Simulation summary

Q: What does r²SCAN+rVV10 give for a shorted Hf0.5Zr0.5O2 FeCAP (Pca21 phase, (001) orientation) with VN(110) on both sides (8 cation planes thick, ordered alloy, rock-salt VN strained to fit the film, single domain, polarization counted from cubic fluorite, at the interface that the polarization points away from) (remark: not checked against measurements; the electrode is strained by up to 6.4%; an electrode reconstructed; an interface reacted; the film reconstructed here)?
A: The areal density of Hf(film)–V(electrode) contacts is 11.4 per nm², the shortest distance from a film hafnium atom to an electrode vanadium atom is 2.95 Å and the avg. contact length, film Hf to electrode V is 3.49 Å.

Q: What does r²SCAN-D4//ωB97X-D3(BJ) give for NH2⁻ formation from Sc(NH2)3 by gas-phase DEA with loss of neutral Sc(NH2)2 (remark: not checked against measurements)?
A: The thermochemical threshold Eth(0 K) is 3.69 eV.

Task: estimate the RPBE-D3//r²SCAN+rVV10 result for HNEtMe adsorbed on α-cristobalite SiO2(101) with 2.4 OSiMe3 and 2.4 OH per nm² (coverage 0.61 per nm², intact) (remark: not checked against measurements; distant slab atoms move, so it may depend on the cell's size; one of several forms of this termination).
Answer: adsorption energy, negative when adsorption is favourable -0.71 eV

Task: estimate the scalar-relativistic Hartree-Fock result for the As + Tc system (two neutral atoms in free space) (lowest electronic state found, relative to the separate atoms) (remark: not checked against measurements).
Answer: potential energy of interaction with the atoms 0.3 Å apart 8925.8 eV, potential energy of interaction with the atoms 0.35 Å apart 5971.5 eV, potential energy of interaction with the atoms 0.4 Å apart 4149.6 eV, potential energy of interaction with the atoms 0.45 Å apart 3007.9 eV, potential energy of interaction with the atoms 0.5 Å apart 2181.3 eV and potential energy of interaction with the atoms 0.6 Å apart 1150.3 eV

Q: What does G₀W₀@r²SCAN give for free-standing monolayer 1T-PtS2?
A: The calculated Eg is 3.03 eV.

Q: What does scalar-relativistic ωB97M-V give for an isolated pair of neutral C and Cu atoms (lowest electronic state found, relative to the separate atoms) (remark: not checked against measurements)?
A: The potential energy of interaction with the atoms 0.125 Å apart is 8462.9 eV, the potential energy of interaction with the atoms 0.15 Å apart is 6129.2 eV, the potential energy of interaction with the atoms 0.2 Å apart is 3475.9 eV, the potential energy of interaction with the atoms 0.25 Å apart is 2138.7 eV, the potential energy of interaction with the atoms 0.3 Å apart is 1410.4 eV and the potential energy of interaction with the atoms 0.35 Å apart is 981.7 eV.

Q: What does PBEsol give for the complex formed by the Ga vacancy and an Y atom occupying a Ga lattice site (VGa–YGa) in wurtzite gallium(III) nitride (P6_3mc) (in the lowest form on its migration path) (remark: a rival form or path lies close; not checked against measurements)?
A: The defect relaxation volume in charge state -3 at EF = E_VBM is 10.9 Å³ and the trace of the relaxation volume tensor for q = -3, EF at the CBM is -5.9 Å³.

Q: What does PBEsol give for P42/nmc tetragonal HfO2, Ca on 3.12% of cation sites, compensating O vacancies on 1.56% of O sites (clamped to the polar phase's (001) plane at -1% biaxial strain, in its own lowest orientation, one quasi-random Hf31CaO63 cell) (remark: not checked against measurements)?
A: The average high-frequency dielectric constant ε∞ is 5.12.

Task: estimate the r²SCAN+rVV10 result for an isolated slab with 8 metal-atom layers built from bulk P21/c HfO2 in the (011) orientation (at -1.5% biaxial strain, bare) (remark: not checked against measurements).
Answer: mean cation q_Bader (cation layer 1 from the surface, two-face average) 2.58 e, mean cation q_Bader (cation layer 2 from the surface, two-face average) 2.62 e, mean cation q_Bader (cation layer 3 from the surface, two-face average) 2.65 e and mean cation q_Bader (cation layer 4 from the surface, two-face average) 2.65 e

Q: What does scalar-relativistic r²SCAN give for the Pd + Au system (two neutral atoms in free space) (lowest electronic state found, classical scattering by the repulsive part of the potential, Au striking Pd at rest, by laboratory energy) (remark: not checked against measurements)?
A: The Sn(E = 285 eV) is 705 eV Å², the Sn(E = 855 eV) is 1390 eV Å², the Sn(E = 2851 eV) is 2700 eV Å² and the Sn(E = 8553 eV) is 4590 eV Å².

Task: estimate the HSE06 at r²SCAN's lattice result for the complex formed by an O atom occupying a P lattice site and a N atom occupying a P lattice site (OP–NP) in zincblende indium(III) phosphide (charge 0, Cs symmetry, local vibrational mode: the 2nd highest of 6).
Answer: vibrational wavenumber in the harmonic approximation using a cell with 64 sites and a single k point 448 cm-1

Q: What does DD-r²SCAN give for a Mn interstitial (Mn_i) in germanium-I (net spin 5 μB at charge +2 and 4 μB at charge +1)?
A: The ε(+/2+) − Ev is 0.36 eV and the Ec − ε(+/2+) is 0.35 eV.

Task: estimate the transition-state theory on ωB97M-V//r²SCAN+rVV10 result for the reaction O-H* + Hf(NMe2)4 → O-Hf(NMe2)3* + HNMe2 (Hf(NMe2)4 = tetrakis(dimethylamido)hafnium) at a full inhibitor layer of acetylacetone (enol) (bound by Hacac + OH* → C5H7O2* + H2O; 3.6 per nm²), less one molecule per cell, on amorphous Al2O3 with 7.2 OH/nm² (1.11 nm² cell, gas at 10 Pa) (remark: not checked against measurements; an unconfirmed saddle; one patch of a glass that a learned potential made; the separated products may be too high; the slab has a lower form; with estimated vibrations).
Answer: log₁₀ of the net reaction rate per surface site (s⁻¹) at 150 °C, side reactions ignored -11.1, log₁₀ of the net reaction rate per surface site (s⁻¹) at 250 °C, side reactions ignored -10.5 and log₁₀ of the net reaction rate per surface site (s⁻¹) at 350 °C, side reactions ignored -10.0

Q: What does PBE0-D3(BJ) on r²SCAN+rVV10 geometries give for one H2O molecule in glassy La2O3 (at one cell's lowest site, centred 2.45 Å from the nearest atom of the undisturbed glass, closest contact H to O 1.51 Å) (remark: not checked against measurements; a learned potential made the glass; bonds of the glass change; for the intact gas, which may also react with the glass; the energy may include a settling of the glass)?
A: The gas insertion energy E_ins (w.r.t. the free gas, negative for binding) is -0.91 eV.

Q: What does LAK on r²SCAN geometries give for an O atom (bonded to 2 In, 1 Ga and 1 Zn; 3.63 Å from the defect) at interstitial H (charge -1; as a hydroxyl; nearest metals Ga at 2.4 Å, In at 2.6 Å, Zn at 2.7 Å, In at 2.7 Å and In at 2.9 Å) in In-Ga-Zn oxide (amorphous, 3:1:2 metal atomic ratio) (remark: such values missed their lab check; a learned potential made the glass; metals trap two of the electrons, and in HSE06 such forms are almost never as stable as charge +1; includes a lasting rearrangement of the glass)?
A: The ¹⁷O quadrupole coupling constant (C_Q) is -1.95 MHz.

Q: What does PBE0-D3(BJ)//ωB97X-D3(BJ) give for the gas-phase dissociative electron attachment e⁻ + SeCl(SMe) → SeCl + SMe⁻ (remark: not checked against measurements)?
A: The thermochemical threshold Eth(0 K) is 0.78 eV.

Task: estimate the RPBE//rev-vdW-DF2 result for the reaction SiI* → I* + Si* on Si-terminated ZrSi2(021) (axes c < a < b) (remark: not checked against measurements).
Answer: reaction energy at infinite separation of the adsorbed species -0.27 eV

Q: What does RPBE//r²SCAN+rVV10 give for the reaction O(surface) + 2 HCl(g) → 2 Cl(surface) + H2O(g) on NiO(100), initially unterminated, after 5.8 O/nm² were exchanged for 2 Cl each (1.38 nm² cell) (remark: not checked against measurements; a rebuilt layer, which a real surface needn't reach)?
A: The coverage-averaged reaction energy, 0 → this coverage is -1.12 eV and the ΔEr averaged over the coverage interval starting at 2.9 nm⁻² and ending at this coverage is -1.09 eV.

Task: estimate the r²SCAN+rVV10 result for a β-Ga2O3(010) slab in vacuum (10 cation layers, bulk space group C2/m) (indexed on a 12.2 × 3.0 × 5.8 Å cell, with 7 HF taken up on each face per 69 Å² cell) (remark: not checked against measurements).
Answer: Δd_1,2/d_bulk (cation layers counted from the surface, average of both surfaces) 8.7 %, Δd_2,3/d_bulk (cation layers counted from the surface, average of both surfaces) -4.4 %, Δd_3,4/d_bulk (cation layers counted from the surface, average of both surfaces) 2.9 %, Δd_4,5/d_bulk (cation layers counted from the surface, average of both surfaces) -2.2 % and Δd_5,6/d_bulk (cation layers counted from the surface, average of both surfaces) 1.7 %

Task: estimate the ωB97M-V//ωB97X-D3(BJ) result for the gas-phase ion-pair formation e⁻ + InH2(tBu) → InH(tBu)⁺ + H⁻ + e⁻ (remark: not checked against measurements).
Answer: thermochemical threshold Eth(0 K) 8.22 eV

Task: estimate the ωB97M-V without VV10//ωB97X-D3(BJ) result for gaseous AlF(NH2) (name: amidofluoroaluminium).
Answer: μ_tot 2.22 D

Q: What does ωB97X-D3(BJ) give for gaseous MoF(OH)⁺ (quartet, cation of: fluoro(hydroxo)molybdenum)?
A: The internuclear separation R(Mo–F) is 1.801 Å, the internuclear separation R(Mo–O) is 1.777 Å and the F–Mo–O valence angle is 145 °.

Q: What does r²SCAN (VASP) give for In substituting for Ga at the (110) antiphase boundary in gallium(III) antimonide (F-43m) (charge 0, relative to its site in the bulk) (remark: not checked against measurements)?
A: The E_seg (1.0 Å from the fault midplane, coordinated by 1 Ga + 3 Sb) is 0.069 eV, the E_seg (3.3 Å from the fault midplane, coordinated by 4 Sb) is -0.003 eV and the E_seg (5.4 Å from the fault midplane, coordinated by 4 Sb) is 0.006 eV.

Q: What does LAK on r²SCAN geometries give for a Ga atom (bonded to 5 O at 1.83 to 2.12 Å) in a-In-Ga-O (cation ratio In:Ga = 1:2) (defect-free, quenched sample 1) (remark: such values missed their lab check; a learned potential made the glass)?
A: The ⁷¹Ga C_Q is -11.8 MHz.